Simulation summary

Calculations on ordered Cd0.6Zn0.4Te0.2Se0.8 [Cm, no. 8] with WC (remark: doubtful) yield a hole effective mass (harmonic mean over directions) of 0.180 mₑ.

With r2SCAN meta-GGA, we obtain for the (100) surface of MgBa3Ge2 [Ibam, no. 72] (11.5 Å film) a surface energy σ of 0.67 J/m^2.

With r2SCAN meta-GGA, we obtain for Sc6SbAs3S2 [P-1, no. 2] a unit-cell edge length a of 3.860 Å, a b-axis length of 7.759 Å and a c of 8.625 Å.

With MACE-MPA-0 (machine-learned potential), we obtain for ordered Sr0.75Ca0.25S [P4/mmm, no. 123] (remark: without LO-TO splitting) a highest phonon wavenumber at q = 0 (without LO–TO splitting) of 265 cm^-1.

With r2SCAN meta-GGA, we obtain for Bi substituting for Zn (site 3 of 5) in Cd3Zn5S5Se3 [Pm] (1 in 10) a theoretical widest DOS gap near the Fermi level EF of 0.938 eV and a theoretical occupied-unoccupied gap of 0.093 eV.

Calculations on the (11-20) surface of GaAl3N2P2 [P3m1] (7.0 Å film) with r2SCAN meta-GGA yield an electron affinity (EA) of 3.69 eV.

Calculations on the (10-10) surface of AlGeO3 [P-31m, no. 162] (4.2 Å film) with WC yield an electron affinity (EA) of 3.67 eV.

Calculations on CrTi4CN4 [C2/m, no. 12] with HSE06 hybrid DFT (remark: not the ground state) yield a spin polarization near EF of -3.80 % and a largest local magnetic moment (spin contribution) of 2.518 Bohr magnetons.

With DFT (PBEsol), we obtain for a (001) film of Ti4CSb2 (about 14 Å thick (on the ordered crystal's own axes), with Sc for the outermost Ti) a density of states within about 0.2 eV of the Fermi energy of 0.759 states/eV per atom.

Calculations on a substitutional lithium impurity at the silver site in AgBaTeF [P4/nmm, no. 129] (1 in 8) with r²SCAN+rVV10 yield a substitution energy of -1.62 eV.

Calculations on the (110) surface of Al2SiTe [I-42d, no. 122] (10.5 Å film) with r²SCAN+SOC yield an electron affinity (EA) of 4.42 eV.

Calculations on Mo substituting for P in PH4I [P4/nmm] (1 in 8) with r²SCAN+D3(BJ) yield a net spin magnetic moment per cell of 1 Bohr magnetons.

With r²SCAN+rVV10, we obtain for Cd15MnAs32 [I222, no. 23] a largest local magnetic moment (spin contribution) of 4.509 Bohr magnetons.

Calculations on the (11-20) surface of MgPbSSe [P-6m2] (5.9 Å film) with r2SCAN meta-GGA yield a surface energy σ of 0.56 J/m^2.

Calculations on ordered Hg0.4Zn0.6Se0.2S0.6Te0.2 [Pm, no. 6] with r2SCAN meta-GGA yield an atomic volume of 24.5 A^3/atom.

Calculations on a (111)-cut slab of Co6Hf2B (about 9 Å thick (on the ordered crystal's own axes), with Ir for the outermost Co) with HSE06 hybrid DFT yield a density of states within about 0.2 eV of the Fermi energy of 0.382 states/eV per atom, a spin polarization near EF of -19.43 % and a largest local magnetic moment (spin contribution) of 1.484 Bohr magnetons.